First-principles data

1. ordered Hf0.5Ti0.5NbO4 (space group P2/m, No. 10): PBEsol+DMFT maximum PM-phase persistent d-shell moment 0.858 Bohr magnetons, instantaneous d-shell moment (maximum over sites) 1.386 Bohr magnetons, m*/m_band 2.557
2. Sr2PtNiO6 (space group R-3): PBEsol+DMFT maximum PM-phase persistent d-shell moment 0.255 Bohr magnetons, instantaneous d-shell moment (maximum over sites) 1.284 Bohr magnetons
3. MnRhTe (space group F-43m, No. 216): PBEsol+DMFT maximum PM-phase persistent d-shell moment 3.891 Bohr magnetons, instantaneous d-shell moment (maximum over sites) 3.991 Bohr magnetons
4. body-centered cubic Ni: PBEsol+DMFT maximum PM-phase persistent d-shell moment 0.369 Bohr magnetons, instantaneous d-shell moment (maximum over sites) 1.039 Bohr magnetons, m*/m_band 2.423
5. Ti8Cd (space group I4/mmm): PBEsol+DMFT maximum PM-phase persistent d-shell moment 0.246 Bohr magnetons, instantaneous d-shell moment (maximum over sites) 1.716 Bohr magnetons, m*/m_band 1.229
6. Fe7Ge6Zr4 (space group Im-3m, No. 229), (001) biaxial strain, ε = +1.5%: PBEsol+DMFT maximum PM-phase persistent d-shell moment 1.134 Bohr magnetons, instantaneous d-shell moment (maximum over sites) 2.052 Bohr magnetons, m*/m_band 2.458
7. Fe3NiSi4 (space group R3, No. 146): PBEsol+DMFT maximum PM-phase persistent d-shell moment 0.398 Bohr magnetons, instantaneous d-shell moment (maximum over sites) 1.644 Bohr magnetons, m*/m_band 1.519
8. MnS6Y2Zr (space group R3, No. 146), (10-10) biaxial strain, ε = +1.6%: PBEsol+DMFT maximum PM-phase persistent d-shell moment 4.771 Bohr magnetons, instantaneous d-shell moment (maximum over sites) 4.796 Bohr magnetons
9. Mg3TiZr2 (space group P4/mmm, No. 123): PBEsol+DMFT maximum PM-phase persistent d-shell moment 0.421 Bohr magnetons, instantaneous d-shell moment (maximum over sites) 1.849 Bohr magnetons, m*/m_band 1.152
10. Au3Mo (space group I4/mmm, No. 139): PBEsol+DMFT maximum PM-phase persistent d-shell moment 1.542 Bohr magnetons, instantaneous d-shell moment (maximum over sites) 2.402 Bohr magnetons
11. Mo3S8V (space group P-6m2, No. 187), (0001) biaxial strain, ε = -1.5%: PBEsol+DMFT maximum PM-phase persistent d-shell moment 0.430 Bohr magnetons, instantaneous d-shell moment (maximum over sites) 1.803 Bohr magnetons, m*/m_band 1.380
12. Al2CrIr2NiTi2 (space group P-4m2, No. 115), cell parameters taken from Ti2CrIr2NiGa2: PBEsol+DMFT maximum PM-phase persistent d-shell moment 1.522 Bohr magnetons, instantaneous d-shell moment (maximum over sites) 2.413 Bohr magnetons, m*/m_band 2.215